Computed values

Within DD-RSH-CAM, Mg2PN3 [Cmc21] is found to have a computed bandgap difference (lowest direct − fundamental, DD-RSH-CAM) of 0.86 eV. Within r²SCAN, a neutral vacancy on the O sublattice in Sr2MnTiO6 [P4/mbm] (O-rich conditions) is found to have a defect formation enthalpy ΔHf of 1.83 eV. ZnBeGe2N4 [Pmn21] was studied in HSE06, where its m*_DOS,e (HSE06) equals 0.28 mₑ, its electron Fermi-surface complexity factor calculated with the HSE06 hybrid functional equals 1, its me* (HSE06, lightest direction) equals 0.25 mₑ, its maximum eigenvalue of the electron effective mass tensor at the HSE06 level equals 0.32 mₑ, its HSE06 minimum direct CB1–CB2 splitting near the CBM equals 1.55 eV and its assured Fermi surface complexity factor for electrons from HSE06 equals 1. Within r2SCANh, CuCd2InS4 [I-42m] is found to have a computed energy band gap of 1.32 eV.